1. Au₂GeSb in R3̄m, #166, (112̄0) facet, 7.9 Å slab: r2SCAN meta-GGA surface energy 0.63 J/m²
2. RhKTe₂ in P3̄m1, #164, (101̄0) facet, 10.6 Å slab: r2SCAN+D3(BJ) surface energy 0.60 J/m²
3. FeSb₂ in Pnnm, #58, (0 0 1) facet, 6.2 Å slab: r2SCAN meta-GGA (remark: doubtful: it includes the strain energy of another functional's geometry) surface energy 1.24 J/m²
4. AgLa₂Si₃ in P6̄m2, #187, (112̄0) facet, 6.3 Å slab: r2SCAN meta-GGA surface energy 1.10 J/m²